Compound	System	Method	Remark	log10 of the relative uptake rate on Mo(110) versus Ta2O5 at 250 °C	log10 of the relative uptake rate on Mo(110) versus Ta2O5 at 400 °C	log10 of the relative uptake rate on Mo(110) versus Ta2O5 at 550 °C
clean Mo(110) surface versus an a-Ta2O5 surface with 4.7 OH groups per nm²	initial uptake of MoO2Cl2 with no inhibitor, precursor at 10 Pa	transition-state theory on r²SCAN+rVV10 (no better than guessing on published processes)	this method missed its lab check on sticking probabilities; first steps on ideal surfaces, not a film's selectivity; one patch of a glass that a learned potential made; the slab has a lower form; this approach missed its lab check on selectivity; uptake on Mo(110) may be too high; uptake on Ta2O5 may be too high	0.0	0.0	0.0